Computed values

According to LDA, the (100) surface of Na2AgAsS4 [I-4] (10.5 Å film) (remark: doubtful: it includes the strain energy of another functional's geometry) has a surface energy of 0.3 J/m2.